Simulation summary

Within WC, the (010) surface of Ag2ClBr (Fmm2) (11.8 Å film) is found to have an ionization potential of 5.99 eV.
Within HSE06, a neutral Ca-on-In antisite in Ca2OsInO6 (P21/c) (40-atom cell, from the pure elements) (remark: not the ground state; doubtful: it includes the strain energy of another functional's geometry) is found to have an energy of formation of -1.90 eV.
Within MS0, the (010) surface plane of Sr2CdSb2 (Cmc2_1) (8.8 Å film) (remark: doubtful: it includes the strain energy of another functional's geometry) is found to have a surface energy σ of 0.57 J/m^2.
The neutral silicon vacancy (site 5 of 5) in Si4C (Imm2) (30-atom cell) was studied in r²SCAN, where its mean outward NN displacement Δr around the defect equals -0.179 Å and its maximum host-atom displacement Δr_max equals 0.453 Å.
The (11-20) surface plane of SrCaAu2Zn2 (P-3m1) (9.0 Å film) was studied in LDA (remark: doubtful: it includes the strain energy of another functional's geometry), where its surface energy σ equals 1.19 J/m^2.
Nb substituting for Zr (site 1 of 2) in BaSr3Zr4O12 (Pm) (1 in 8) was studied in PET-OMat-S+D3(BJ) (machine-learned potential), where its ΔE_sub equals 2.71 eV.
A sheet of NbWTe4 (Cm) (1 layer) was studied in rev-vdW-DF2, where its formation energy from the elements equals -0.14 eV atom⁻¹.
A neutral P interstitial in CaMgCu2P2 (P-3m1) (24-atom cell) was studied in HSE06, where its near-Fermi-level density of states (DOS, window half-width ≈ 0.4 eV) equals 0.213 states/eV per atom.
SnGe2N4 (Fd-3m) was studied in r²SCAN, where its average volume per atom equals 11.0 Å³ per atom.
Within PET-OMat-S (machine-learned potential), Ti2PtAl3 (P6_3/mmc) is found to have a formation energy from the elements of -0.70 eV atom⁻¹.
Mg2TeCl2 (R-3m) was studied in MACE-MPA-0+D3(BJ) (machine-learned potential), where its formation energy from the elements equals -1.49 eV atom⁻¹.
The (100) surface plane of Au2CuSn3 (C2/m) (6.5 Å film) was studied in PET-OMAD-S (machine-learned potential), where its surface energy σ equals 0.90 J/m^2.
Within r2SCAN+rVV10, neutral hydrogen at an interstitial site in GeS (germanium monosulfide) (Amm2) (24-atom cell) is found to have a maximum host-atom displacement Δr_max of 0.317 Å.
Within WC, In3Te (P4/mmm) is found to have a mean carrier speed at the Fermi energy of 8.849 10⁵ m/s.
Within LDA, Cu2Al2S2TeSe (Pm) (remark: doubtful: it includes the strain energy of another functional's geometry) is found to have a formation energy from the elements of -0.59 eV atom⁻¹.
Within PBEsol+DMFT, the (001) surface plane of ScNiAl2 (Cmcm) (6.6 Å film) is found to have a highest long-lived on-site d-electron moment in the paramagnetic (PM) phase of 0.043 μ_B, a largest unscreened (instantaneous) d-shell local moment of 0.993 μ_B and a quasiparticle mass enhancement of 1.053.
Se substituting for Te (site 5 of 5) in La2Te5 (P21/m) (1 in 20) was studied in HSE06+D3(BJ), where its ΔE_sub equals 0.18 eV.
Within HSE06, Ca4Zn2N2BiSb (Pm) is found to have a directionally averaged hole effective mass (harmonic mean) of 0.158 mₑ and a mixing energy relative to Ca2ZnNBi and Ca2ZnNSb in the P21/m structure of 1.177 meV/atom.
Within HISS, CaZrO3 (calcium zirconate) (Cmcm) is found to have a theoretical direct band gap of 5.651 eV.
TiMoSeTe3 (C2/m) was studied in r2SCAN+rVV10, where its lattice constant a equals 26.82 Å, its unit-cell edge length b equals 3.560 Å, its cell length c equals 6.249 Å, its ρ equals 6.761 g/cc, its average distance from each atom to its closest neighbor equals 2.631 Å and its lattice angle β of the conventional cell equals 94.30 degrees.
NiWO4 (nickel tungstate) (P2_1/c) was studied in GGA-PBEsol, where its frequency of the lowest Γ-point optical mode (negative values denote imaginary frequencies) equals -72.50 1/cm.
Within r²SCAN, Mn substituting for Nb in rhombohedral KNbO3 (R3m) (1 in 7) (remark: doubtful) is found to have a total magnetic moment per cell of 4 μ_B.
Within PET-OMat-S (machine-learned potential), BaSc2As2 (I4/mmm) is found to have an average volume per atom of 27.3 Å³ per atom.
Rhenium at the indium position in corundum-type indium sulfide (1 in 12) was studied in vdW-DF2 (remark: doubtful: it includes the strain energy of another functional's geometry), where its ΔE_sub equals 1.19 eV.